* gas-phase dissociative electron attachment e⁻ + NMe3 → NMe2⁻ + CH3, parent molecule: trimethylamine: PBE0-D3(BJ)//ωB97X-D3(BJ) (remark: not checked against measurements) thermochemical threshold E_th(0 K) 2.76 eV